Computed values

Task: estimate the HSE06 on r2SCAN+rVV10 geometries result for monoclinic (P21/c) Hf0.5Zr0.5O2 with Si on 3.12% of the cation sites and uncompensated vacancies on 1.56% of the O sites (stress-free, one quasi-random Zr16Hf15SiO63 cell) (remark: not checked against measurements).
Answer: theoretical energy band gap (counting any defect levels) 1.71 eV

Task: estimate the HSE06 on r2SCAN+rVV10 geometries result for polar orthorhombic (Pca21) Hf0.5Zr0.5O2 with Y on 6.25% of the cation sites, Ge on 3.12% of the cation sites and compensating vacancies on 1.56% of the O sites (stress-free, one quasi-random Zr15Hf14Y2GeO63 cell, uniform polarization reversal with the polar and spacer layers swapping roles).
Answer: theoretical energy band gap (at the transition state) 5.25 eV